Calculated properties

clean monoclinic HfO2(001) slab, intact adsorbed PH3, coverage = 0.95/nm2 / r2SCAN on r2SCAN+rVV10 geometries (remark: the surface is metastable, as it has a lower form) / E_vac(with adsorbate) − E_vac(without adsorbate) -0.69 eV